Computed values

* Ca3AsBr3 in Pm-3m: DFT-HSE06 electronic permittivity 4.38, refractive index 2.09, birefringence 0.000, reflectance below the gap 0.125, electronic polarisability 25.8 Å³ per formula unit
* Na2Ta2(P2O7)3 in P63/m: DFT-HSE06 electronic permittivity 2.58, refractive index 1.61, birefringence 0.025, reflectance below the gap 0.054, electronic polarisability 37.2 Å³ per formula unit
* La2SnO5 in Pnma: DFT-HSE06 electronic permittivity 3.90, refractive index 1.97, birefringence 0.025, reflectance below the gap 0.107, electronic polarisability 14.5 Å³ per formula unit
* Ba2ZrSe4 in I4/mmm: DFT-HSE06 electronic permittivity 7.17, refractive index 2.68, birefringence 0.176, reflectance below the gap 0.208, electronic polarisability 35.1 Å³ per formula unit
* α-AgGaO2: DFT-HSE06 electronic permittivity 5.07, refractive index 2.25, birefringence 0.086, reflectance below the gap 0.148, electronic polarisability 6.58 Å³ per formula unit
* AgBi(SO4)2 in R-3: DFT-r2SCAN (remark: has imaginary modes) electronic permittivity 3.47, refractive index 1.86, birefringence 0.020, reflectance below the gap 0.091, electronic polarisability 16.8 Å³ per formula unit, highest polar longitudinal frequency 1279 cm-1
* Tl3VSe4 in I-43m: DFT-HSE06 electronic permittivity 8.28, refractive index 2.88, birefringence 0.000, reflectance below the gap 0.234, electronic polarisability 39.0 Å³ per formula unit
* SrGe3S4 in Pm: DFT-r2SCAN electronic permittivity 9.72, ionic permittivity 13.0, refractive index 3.12, birefringence 0.451, reflectance below the gap 0.264, electronic polarisability 31.8 Å³ per formula unit
* EuCrTeO6 in P-31c: PBEsol+U electronic permittivity 4.51, ionic permittivity 9.26, refractive index 2.12, birefringence 0.162, reflectance below the gap 0.130, electronic polarisability 14.6 Å³ per formula unit
* NiNb2O6 in P4_2/mnm: DFT-HSE06 electronic permittivity 5.49, refractive index 2.34, birefringence 0.109, reflectance below the gap 0.161, electronic polarisability 14.6 Å³ per formula unit
* Zn(NO3)2 in R-3: DFT-HSE06 electronic permittivity 2.65, refractive index 1.63, birefringence 0.028, reflectance below the gap 0.057, electronic polarisability 8.60 Å³ per formula unit
* SrMgFe(PO4)2 in P-1: DFT-HSE06 electronic permittivity 2.80, refractive index 1.67, birefringence 0.032, reflectance below the gap 0.064, electronic polarisability 13.9 Å³ per formula unit
* MnFe3Nb8O24 in P1: DFT-HSE06 electronic permittivity 4.95, refractive index 2.23, birefringence 0.114, reflectance below the gap 0.144, electronic polarisability 56.8 Å³ per formula unit
* AgZnPS4 in Pna2_1: DFT-r2SCAN electronic permittivity 5.81, ionic permittivity 2.74, refractive index 2.41, birefringence 0.064, reflectance below the gap 0.171, electronic polarisability 21.5 Å³ per formula unit
* ThCN in C2/m: DFT-r2SCAN electronic permittivity 6.55, ionic permittivity 12.9, refractive index 2.56, birefringence 0.140, reflectance below the gap 0.192, electronic polarisability 7.89 Å³ per formula unit
* Mg2ZnO3 in Cmc2_1: DFT-r2SCAN electronic permittivity 3.17, ionic permittivity 3.37, refractive index 1.78, birefringence 0.024, reflectance below the gap 0.079, electronic polarisability 7.10 Å³ per formula unit
* Ruddlesden–Popper Cs2SnI2Cl2 in I4/mmm: r2SCAN and r2SCAN+rVV10 (remark: has imaginary modes) electronic permittivity 4.07, refractive index 2.02, birefringence 0.043, reflectance below the gap 0.114, electronic polarisability 35.0 Å³ per formula unit, highest polar longitudinal frequency 188 cm-1
* LaHBr2 in P6_3/mmc: DFT-HSE06 electronic permittivity 3.97, refractive index 1.99, birefringence 0.218, reflectance below the gap 0.110, electronic polarisability 12.0 Å³ per formula unit
* Mg14MnFeO16 in Pmmm: DFT-HSE06 electronic permittivity 3.20, refractive index 1.79, birefringence 0.020, reflectance below the gap 0.080, electronic polarisability 30.7 Å³ per formula unit
* Ca3Cu3(PO4)4 in P2_1/c: DFT-HSE06 electronic permittivity 2.90, refractive index 1.70, birefringence 0.077, reflectance below the gap 0.068, electronic polarisability 29.4 Å³ per formula unit
* BaCa2MgTe4 in Cmcm: DFT-HSE06 electronic permittivity 5.74, refractive index 2.40, birefringence 0.016, reflectance below the gap 0.169, electronic polarisability 40.1 Å³ per formula unit
* CuV3O8 in Cm: PBEsol+U electronic permittivity 5.99, ionic permittivity 14.5, refractive index 2.45, birefringence 0.274, reflectance below the gap 0.176, electronic polarisability 23.2 Å³ per formula unit
* rock-salt PbSe in Fm-3m: r2SCAN and r2SCAN+rVV10 electronic permittivity 17.6, ionic permittivity 177, refractive index 4.20, birefringence 0.000, reflectance below the gap 0.378, electronic polarisability 11.7 Å³ per formula unit; vs expt.: electronic permittivity 22.9 (298 K), refractive index 4.64 (at 826.6 nm)
* GaSnIrS2 in Cm: DFT-HSE06 electronic permittivity 10.4, refractive index 3.23, birefringence 0.199, reflectance below the gap 0.278, electronic polarisability 18.1 Å³ per formula unit